Compound, Symmetry, System, Method, Remark, Net moment [μB/atom]
cubic PbVO3, "Pm-3m, #221", -, revPBE, doubtful, 0.14
Ni3Cu4, C2/m, +0.5% uniaxial strain along [010], DFT-PBE, -, 0.04
Ca3Ni7B2, "R-3m, #166", -, DFT-PBE, -, 0.00
SrCaCo2O4, "I4/mmm, #139", +1.5% equibiaxial strain in (110), RPBE, -, 0.51